Calculations on Ru3TaSc2 (P4/mmm, No. 123) with DFT-r2SCAN yield a permittivity at 633 nm (ε1) of 6.0 and a permittivity at 633 nm (ε2) of 26. With DFT-r2SCAN, we obtain for Al2Cd3Si3O12 garnet an elastic constant (C11) of 314 GPa, an elastic constant (C12) of 114 GPa and an elastic constant (C44) of 88.3 GPa. With DFT-r2SCAN, we obtain for europium orthotantalate (P2/c, No. 13) a largest spin moment within a sphere of 5.94 μB. Calculations on PuAcPO2 (Cmcm, No. 63) with DFT-r2SCAN yield a mean Bader charge (Ac) of 2.21 e, a mean Bader charge (Pu) of 1.93 e, a mean Bader charge (P) of -1.54 e and a mean Bader charge (O) of -1.30 e. Calculations on PtY3Na3O8 (R-3m, No. 166) with DFT-r2SCAN yield a mean Bader charge (Na) of 0.87 e, a mean Bader charge (Y) of 2.18 e, a mean Bader charge (Pt) of 1.44 e and a mean Bader charge (O) of -1.32 e. Calculations on Zn2Rh5Zr (I4/mmm, No. 139) with DFT-r2SCAN yield a formation energy of -0.57 eV/atom. With DFT-r2SCAN, we obtain for Ti2VZn (P4/mmm) an interband ε2 (3 eV) of 18 and an interband ε2 (5 eV) of 7.3. Calculations on MnWV2 (P4/mmm, No. 123) with DFT-r2SCAN yield a permittivity at 633 nm (ε1) of 0.83 and a permittivity at 633 nm (ε2) of 31. Calculations on Ni4MgSc (F-43m, No. 216) with DFT-r2SCAN yield a formation energy of -0.38 eV/atom. With DFT-r2SCAN, we obtain for ordered ScSe0.75S0.25 (Cmmm, No. 65) a field gradient Vzz (S) of 0.45 ×10²¹ V/m², a field gradient's asymmetry (S) of 0.11, a quadrupole coupling size (S) of 0.751 MHz and a highest NQR line (S) of 0.376 MHz. With DFT-r2SCAN, we obtain for AgZr2Ge2 (P4/mbm, No. 127) a resistivity times mean free path along worst axis of 59.3 ×10⁻¹⁶ Ω m². Calculations on Sn2PbBr6 (R-3m, No. 166) with r2SCAN+rVV10 yield an electrons per atom (filled shells, Pb 6s) of 2.0, a band centre from the valence band top (filled shells, Pb 6s) of -6.87 eV, an electrons per atom (filled shells, Pb 6p) of 1.4, an electrons per atom (filled shells, Sn 5s) of 2.0, a band centre from the valence band top (filled shells, Sn 5s) of -4.92 eV and an electrons per atom (filled shells, Sn 5p) of 1.4.